Simulation summary

* Hf5CrN6 (P2/m, No. 10), point defect V_{Hf}^{×} (site 1 of 3), 24 atoms/cell: HLE17 near-Fermi-level density of states (DOS, window half-width ≈ 0.4 eV) 0.355 states/eV per atom, spin polarisation in the vicinity of the Fermi level 39.53 %, total spin moment per cell 6.598 μ_B, largest on-site spin moment 3.388 μ_B
* Ta3Mo5 (Cmmm, No. 65), point defect Mo_{Ta}^{×} (site 1 of 2), 32 atoms/cell: GGA-PBEsol near-Fermi-level density of states (DOS, window half-width ≈ 0.4 eV) 0.544 states/eV per atom
* LaRhNiGa2 (P4/nmm, No. 129): BLYP near-Fermi-level density of states (DOS, window half-width ≈ 0.4 eV) 0.606 states/eV per atom
* Hf6In5Sb (Cmmm, No. 65), point defect Tl_{In} (site 2 of 3), 1 out of 15: HSE near-Fermi-level density of states (DOS, window half-width ≈ 0.4 eV) 0.462 states/eV per atom